Crystal; Symmetry; Case; Theory; Remark; Result; measured
BiSbTe (112̄0); P3m1, no. 156; 8.8-Å-thick slab; DFT (PBEsol); -; surface energy γ 0.4 J m-2; -
ordered W₀.₅Mo₀.₅O₂; Cm, no. 8; 2D slab, 2-layer; DFT-LDA; -; conduction band minimum below the vacuum level 5.8 eV; -
Al₂Fe₃Si₃; P1̄, no. 2; Si-site As (11-fold site), 1-in-12 replacement; PET-OMat-S (machine-learned potential); -; ΔE_sub 1.0 eV; -
CaLi₂Si (110); P4/mmm, no. 123; 7.5-Å-thick slab; DFT (PBE); doubtful; DOS near EF (about ±0.2 eV) 0.672 states/eV per atom; -
ordered W₀.₂₅Mo₀.₇₅O₃; Cm, no. 8; 2D slab, 1-layer slab; DFT-LDA; -; formation enthalpy -2.2 eV/atom; -
ordered GeSe₀.₇₅Te₀.₂₅; -; 2D slab; HSE06 hybrid DFT; doubtful: the k-mesh, or the interpolation on it, may be too coarse; "calculated largest Eg near the Fermi energy 1.270 eV; calculated E_gap (HOMO-LUMO) 1.270 eV"; -
Nb2Se3; P21/m; (010) surface, 6.9 Å film; DFT (PBE); -; "average distance from each atom to its closest neighbor 2.498 Å; geometric slab thickness excluding atomic radii 6.228 Å; minimum atomic pair distance r_min 2.417 Å"; -
LaAsO₄; I4₁/amd, no. 141; -; MACE-MPA-0 (machine-learned potential); -; formation enthalpy -2.6 eV/atom; LaAsO4 (P21/c): formation enthalpy -1556.9 kJ/mol (298 K)
In2Al5; R-3m; -; MACE-MPA-0 (machine-learned potential); -; atomic volume 20 Å³/atom; -
SnTiSr₂O₆ (100); I4/m, no. 87; 5.6-Å-thick slab; DFT (PBE); -; VBM depth below vacuum 5.4 eV; -
ordered MgS₀.₅Te₀.₅ (112̄0); P3m1, no. 156; 8.6-Å-thick slab; DFT-LDA; -; calculated smallest valence-to-conduction band gap at the same k-point 2.571 eV; -
ordered Ge₁.₅Si₁.₅N₄; R3, no. 146; neutral Ge-site vacancy, 28-atom supercell, elemental reference states; DFT (PBE); doubtful: it includes the strain energy of another functional's geometry; E_f 7.3 eV; -
θ-CuAl₂; I4/mcm, no. 140; Cu-site Pt, 12.5% Pt substitution; r2SCAN meta-GGA; -; "cell parameter a 6.015 Å; unit cell dimension c 4.845 Å; mean dopant-site bond length (CN = 10) 2.570 Å; ΔV_atom/V_atom 1.597 %"; -
ThNi2P2; P4/nmm; (100) surface, 6.1 Å film; r2SCAN meta-GGA; -; surface energy γ 1.3 J m-2; -
α-quartz SiO₂; -; -; SCAN; doubtful: it includes the strain energy of another functional's geometry; formation enthalpy -3.1 eV/atom; formation enthalpy -910.9 kJ/mol (low quartz (α-quartz), 298 K)
NbP (100); I4₁md, no. 109; 8.4-Å-thick slab; rev-vdW-DF2; -; workfunction 4.9 eV; -